{"formula": "a-Ti0.33(Si,Ge)0.67/Si0.5Ge0.5 contact sample #4 with Si-site As (plane 1, site #3, neighbors 2 × Ti, 2 × Ge, 2 × Si)", "xc": "r²SCAN (VASP, relaxed, k points: 4)", "segregation energy relative to the bulk [eV]": -0.554, "electron injection barrier shift [eV]": -0.0653, "volume change on adding the dopant [Å3]": 1.82}
{"formula": "Si/amorphous Ni0.50Si0.50 interface (sample 4) with Sb in place of Si at site 1 of layer 1 (neighboring atoms: 1 Ni and 3 Si)", "xc": "r²SCAN (VASP, relaxed)", "segregation energy relative to the bulk [eV]": -1.05, "electron injection barrier shift [eV]": -0.225, "volume change on adding the dopant [Å3]": 8.12}
{"formula": "oxygen adsorbed on Ti(0001) after dosing 10 L O2 at 450 K", "xc": "PET-MAD (a learned potential)", "differential E_ads(O) at final coverage [eV]": -6.80, "E_ads,avg(O) [eV]": -7.14}
{"formula": "oxygen adsorbed on Co(0001) after dosing 30 L O2 at 400 K", "xc": "kinetic Monte Carlo on r²SCAN (our DFT code)", "O_ads coverage [ML]": 0.34}